When polar orthorhombic (Pca21) Hf0.5Zr0.5O2 with Ta on 12.5% of the cation sites and N on 6.25% of the anion sites (stress-free, one quasi-random Hf14Zr14Ta4O60N4 cell) is calculated with r²SCAN+rVV10, the average effective coordination number of Ta is 6.6, the average bond length lav of Ta is 2.070 Å, the average effective coordination number of Hf is 6.8, the average bond length lav of Hf is 2.133 Å, the average effective coordination number of Zr is 6.7 and the average bond length lav of Zr is 2.147 Å.